α-cristobalite SiO2(101) slab with 4.9 single Si–OH groups per square nanometer of surface, reaction O-InMe(dmp)* + H2O → O-In(OH)(dmp)* + CH4 (co-reactant's ligand exchange; following O-H* + InMe2(dmp) → O-InMe(dmp)* + CH4; the grafted In is bonded to one O of the surface; dmp = 3-dimethylaminopropyl), 1.63 nm² supercell; transition-state theory on rev-vdW-DF2//r²SCAN+rVV10 (remark: r2SCAN+rVV10 missed its lab check on barriers); log10 of the rate of crossing the barrier in s⁻¹ (from the gas at 1 Torr, per free site, 100 °C) -5.9; log10 of the rate of crossing the barrier in s⁻¹ (from the gas at 1 Torr, per free site, 200 °C) -4.5; log10 of the rate of crossing the barrier in s⁻¹ (from the gas at 1 Torr, per free site, 300 °C) -3.5; log10 of the rate of crossing the barrier in s⁻¹ (from the gas at 1 Torr, per free site, 400 °C) -2.8; log10 of the rate constant of crossing the barrier in s⁻¹ (from the adsorbed state, 100 °C) -2.7; log10 of the rate constant of crossing the barrier in s⁻¹ (from the adsorbed state, 200 °C) 0.5